Within HSE06, Co5Ag3 (Cmmm) (remark: doubtful: the cells may be in different spin or electronic states, so their differences needn't come from the stated change) is found to have an electronic density of states near the Fermi level (within about 0.4 eV) of 0.242 states/eV per atom and an electron spin polarization in an energy window around EF of -14.42 %.
a Mg2Rh2Zn(101) slab (#127) (13.2 Å thin film) was studied in HSE06, where its work function equals 3.82 eV.
A (0001)-oriented film of Ag3Cu (thickness ~9 Å, Au replacing the outermost Ag atoms) was studied in HSE06, where its computed energy gap equals 0.00 eV.
VWBC (Pm) was studied in r²SCAN (remark: doubtful: the cell and its end members may not have kept one structure), where its mixing energy relative to VWB2 and VWC2 in the Amm2 structure equals 281.0 meV atom⁻¹.
Pt substituting for Ni (site 2 of 2) in α-NiMoO4 (C2/m) (1 in 4) was studied in r²SCAN, where its total spin moment per cell equals 6 Bohr magnetons and its maximum atom-resolved spin moment equals 1.661 Bohr magnetons.
Na substituting for Eu in EuHBr (P4/nmm) (25% Na) was studied in HISS, where its computed width of the largest electronic gap close to EF equals 2.658 eV, its computed HOMO-LUMO energy gap ΔEHL equals 0.132 eV, its total spin moment per cell equals 20 Bohr magnetons and its maximum atom-resolved spin moment equals 6.721 Bohr magnetons.
Within optPBE-vdW, IrNi6Cu5 (#71) is found to have an electronic density of states near the Fermi level (within about 0.4 eV) of 1.200 states/eV per atom, an electron spin polarization in an energy window around EF of -10.23 % and a maximum atom-resolved spin moment of 0.169 Bohr magnetons.
Within BEEF-vdW, MgSc4PtCu2 (#166) is found to have an electronic density of states near the Fermi level (within about 0.2 eV) of 0.820 states/eV per atom.
A 2D sheet of Zr2TaSe6 (#148) (2 ML) was studied in r²SCAN+D3(BJ) (remark: doubtful: the average over energy may be far from the value at the Fermi level itself, and can even change the other way), where its electronic density of states near the Fermi level (within about 0.2 eV) equals 0.419 states/eV per atom.
PdNi2Si2 (P4/mbm) was studied in HSE06, where its stiffness matrix element C33 equals 246.3 GPa, its stiffness matrix element C44 equals 72.26 GPa, its polycrystalline Poisson's ratio ν (Hill average) equals 0.327, its speed of sound (longitudinal, polycrystalline) equals 6.266 km s⁻¹, its isotropic aggregate VS equals 3.174 km s⁻¹ and its Debye temperature derived from elastic moduli equals 464.5 K.
Within PBEsol, BaSnNb2O8 (C2/m) is found to have a VRH shear modulus G of 23.60 GPa, a modulus of elasticity (Hill average) of 59.42 GPa, a polycrystalline Poisson's ratio ν (Hill average) of 0.259, a speed of sound (longitudinal, polycrystalline) of 3.980 km s⁻¹ and an isotropic aggregate VS of 2.270 km s⁻¹.
Within PBEsol, the (10-10) surface of ZrIrAs (P-62m) (17.0 Å film) is found to have an average nearest-neighbor distance ⟨dNN⟩ of 2.566 Å, a slab thickness between the outermost nuclei of 15.74 Å and a minimum atomic pair distance r_min of 2.467 Å.
HfAuCuZn (#216) was studied in MVS, where its electronic density of states near the Fermi level (within about 0.2 eV) equals 0.341 states/eV per atom and its avg. Fermi velocity vF equals 6.218 10⁵ m/s.
A Sb dopant on a Ge site (Sb_Ge) in ScZnGe (#194) (1 out of 12) was studied in HSE06, where its electronic density of states near the Fermi level (within about 0.4 eV) equals 0.197 states/eV per atom.
Ir substituting for Zr in rock-salt ZrC (Fm-3m) (1 in 16) was studied in HSE06, where its electronic density of states near the Fermi level (within about 0.4 eV) equals 0.220 states/eV per atom.
Within TM, Zr2Sn3S7Se3 (#8) (remark: doubtful: it includes the strain energy of another functional's geometry) is found to have a formation energy of -0.93 eV atom⁻¹.